When nickel on the cobalt site (6-fold site) in nonacobalt octasulfide (space group I4/mmm) (site fraction 1/18) is calculated with SevenNet-0 (machine-learned potential), the substitutional energy is 0.2 eV.
We ran MS2 on gallium on the silicon site (site 2 of 7) in ordered Ge₀.₃Si₀.₇ (space group Cm) (site fraction 1/21) (remark: doubtful: it includes the strain energy of another functional's geometry) and found that its substitutional energy is 0.6 eV.
When strontium on the barium site in AcBa₃ (space group P6₃/mmc) (site fraction 1/18) is calculated with DFT-r2SCAN, the substitutional energy is 0.0 eV.
When magnesium on the indium site in indium antimonide (site fraction 1/16) is calculated with MACE-MPA-0 (machine-learned potential), the substitutional energy is -0.3 eV.
When indium on the gallium site in AlGaO₃ (space group R3c) (site fraction 1/8) is calculated with DFT-PBE, the substitutional energy is 1.3 eV.
We ran DFT-PBEsol on Ga substituting for Sn in beta-Sn3N4 (space group P63/m) (1 in 12) (remark: doubtful: the cell isn't fully relaxed) and found that its substitutional energy is 0.3 eV.
We ran DFT-PBEsol on arsenic on the nitrogen site in indium nitride (site fraction 1/18) and found that its substitutional energy is 1.2 eV.
When silicon on the aluminum site in vanadium aluminum carbide MAX phase (space group P6₃/mmc) (site fraction 1/8) is calculated with PET-MAD-S 1.6 (machine-learned potential), the substitutional energy is 0.0 eV.
When Cl substituting for O in Ba2ZrSnO6 (space group Fm-3m) (1 in 24) is calculated with RPBE (remark: doubtful: it includes the strain energy of another functional's geometry), the substitutional energy is 4.3 eV.
When bismuth on the tin site in C₆Si₅Sn (space group Cm) (site fraction 1/4) is calculated with DFT-PBE, the substitutional energy is 2.8 eV.
When indium on the gold site in AuIrMo₆ (space group Pm3̄) (site fraction 1/4) is calculated with SevenNet-l3i5 (machine-learned potential), the substitutional energy is 0.0 eV.
When silicon on the boron site (site 1 of 2) in boron nitride (space group P6̄m2) (site fraction 1/18) is calculated with PET-OMat-S (machine-learned potential) (remark: doubtful: it includes the strain energy of another functional's geometry), the substitutional energy is 3.3 eV.
When silicon on the gallium site (next to 1 Ga and 3 S) in ordered GaSe₀.₅S₀.₅ (space group P6̄m2) (site fraction 1/16) is calculated with PBE+D3 (remark: doubtful: it includes the strain energy of another functional's geometry), the substitutional energy is 1.7 eV.
When Ni substituting for Fe in CrFeB4 (space group P-6m2) (1 in 4) is calculated with RPBE (remark: doubtful: it includes the strain energy of another functional's geometry), the substitutional energy is 0.7 eV.
When iodine on the selenium site in Hf₂S₅SeZr (space group P3m1) (site fraction 1/4) is calculated with PBE+D3(BJ), the substitutional energy is 0.2 eV.
We ran DFT-PBEsol on cadmium on the aluminum site in ordered In₀.₅Al₀.₅N (space group P3m1) (site fraction 1/9) and found that its substitutional energy is 4.5 eV.
When cadmium on the sodium site in sodium iron arsenide (space group P4/nmm) (site fraction 1/8) is calculated with SevenNet-l3i5 (machine-learned potential), the substitutional energy is 0.7 eV.
We ran PET-OMat-S (machine-learned potential) on Al substituting for Ga in InGaZnO4 (space group R3m) (1 in 4) and found that its substitutional energy is -2.8 eV.
We ran MACE-MPA-0 (machine-learned potential) on palladium on the platinum site in tetragonal diplatinum silicide (site fraction 1/16) (remark: doubtful) and found that its substitutional energy is 0.1 eV.
When Mo substituting for Bi in Li2NbBiO6 (space group R3) (1 in 4) is calculated with DFT-PBEsol (remark: doubtful), the substitutional energy is -5.2 eV.
When antimony on the germanium site (site 1 of 3) in ordered Ge₁.₅Si₁.₅N₄ (space group Cc) (site fraction 1/6) is calculated with PET-OMat-S (machine-learned potential), the substitutional energy is 3.1 eV.
We ran RPBE on barium on the lanthanum site in LaLiSb₂ (space group P4/nmm) (site fraction 1/8) (remark: doubtful: it includes the strain energy of another functional's geometry) and found that its substitutional energy is 0.9 eV.
When Te substituting for Sb (next to 2 Ga and 2 In) in InGaSb2 (space group P1) (1 in 18) is calculated with DFT-r2SCAN (remark: doubtful: it includes the strain energy of another functional's geometry), the substitutional energy is 0.0 eV.
We ran DFT-PBEsol on Mo substituting for Zr in ZrTaB4 (space group P6/mmm) (1 in 4) and found that its substitutional energy is 2.4 eV.